First-principles data

r2SCAN run on HfZn (Pm-3m), (310) surface finished: surface formation energy = 2.16 J m⁻²
r2SCAN run on Sc2Fe2C3 (C2/m) finished: formation energy from the elements = -0.29 eV atom⁻¹